Simulation summary

bare Pt(111), one impact of a neutral 4 eV Xe atom, incident at 45° from the normal, on a line that passes 1.40 Å from Pt at the top and 1.12 Å from Pt at the top, slab at 0 K, at the moment of the greatest force on the projectile | r2SCAN meta-GGA (remark: not checked against measurements; one trajectory, not a mean) | potential energy U, with U = 0 for the slab at rest and the projectile infinitely far away 1.65 eV
adsorbate-free monoclinic HfO2(-111), one impact of a neutral 25 eV Ar atom, incident along the normal, on a line that passes 0.80 Å from O 1.2 Å below the top and 1.59 Å from Hf 1.2 Å below the top, slab at 0 K, at the moment of the greatest force on the projectile | r2SCAN meta-GGA (remark: not checked against measurements; one trajectory, not a mean) | potential energy U, with U = 0 for the slab at rest and the projectile infinitely far away 13.07 eV
single layer of MoS2, one impact of a neutral 25 eV Xe atom, incident along the normal, on a line that passes 1.44 Å from S at the top and 1.89 Å from S at the top, slab at 0 K, at the moment of the greatest force on the projectile | r2SCAN meta-GGA (remark: not checked against measurements; one trajectory, not a mean) | potential energy U, with U = 0 for the slab at rest and the projectile infinitely far away 10.13 eV
graphite(0001), one impact of a neutral 30 eV Ar atom, incident along the normal, on a line that passes 0.08 Å from C at the top and 1.36 Å from C at the top, slab at 0 K, at the moment of the greatest force on the projectile | r2SCAN meta-GGA (remark: not checked against measurements; one trajectory, not a mean) | potential energy U, with U = 0 for the slab at rest and the projectile infinitely far away 15.48 eV
clean Cu(111), one impact of a neutral 25 eV F atom, normal incidence, aimed 0.1 Å from the topmost Cu atom, impact parameters 0.10 Å to top-layer Cu and 1.36 Å to Cu lying 2.1 Å below the top, slab temperature 0 K, at maximum force on the projectile | PBEsol on r²SCAN geometries (remark: not checked against measurements; the pseudopotentials make the closest collision's repulsion too low; one trajectory, not a mean) | potential energy U, with U = 0 for the slab at rest and the projectile infinitely far away 17.82 eV
clean Mo(110), one impact of a neutral 5 eV F atom, normal incidence, aimed 0.1 Å from the topmost Mo atom, impact parameters 0.10 Å to top-layer Mo and 1.47 Å to Mo lying 2.1 Å below the top, slab temperature 0 K, at maximum force on the projectile | PBEsol on r²SCAN geometries (remark: not checked against measurements; one trajectory, not a mean) | potential energy U, with U = 0 for the slab at rest and the projectile infinitely far away 3.46 eV
clean W(110), one impact of a neutral 25 eV Ar atom, incident along the normal, on a line that passes 1.57 Å from W at the top and 1.69 Å from W at the top, slab at 0 K, at the moment of the greatest force on the projectile | RPBE on r²SCAN geometries (remark: not checked against measurements; one trajectory, not a mean) | potential energy U, with U = 0 for the slab at rest and the projectile infinitely far away 16.59 eV
rearranged form of amorphous SiO2 with F, one impact of a neutral 25 eV Ar atom, incident along the normal, on a line that passes 0.81 Å from F at the top and 1.47 Å from Si 1.3 Å below the top, slab at 0 K, at the moment of the greatest force on the projectile | RPBE on r²SCAN geometries (remark: not checked against measurements; one trajectory, not a mean; a learned potential made the glass) | potential energy U, with U = 0 for the slab at rest and the projectile infinitely far away 8.40 eV
rearranged amorphous Si3N4 with NH2 and NH groups, one impact of a neutral 15 eV Ar atom, incident along the normal, aimed at a point 0.1 Å from the highest Si atom, on a line that passes 0.60 Å from H 0.7 Å above the top and 0.66 Å from N at the top, slab at 0 K, at the moment of the greatest force on the projectile | PBEsol on r²SCAN geometries (remark: not checked against measurements; one trajectory, not a mean; a learned potential made the glass) | potential energy U, with U = 0 for the slab at rest and the projectile infinitely far away 4.72 eV
bare Si(100), with buckled dimers (p(2×2)), one impact of a neutral 25 eV He atom, incident along the normal, on a line that passes 1.79 Å from Si at the top and 0.84 Å from Si 1.4 Å below the top, slab at 0 K, at the moment of the greatest force on the projectile | r²SCAN+rVV10 on r²SCAN geometries (remark: not checked against measurements; one trajectory, not a mean) | potential energy U, with U = 0 for the slab at rest and the projectile infinitely far away 16.88 eV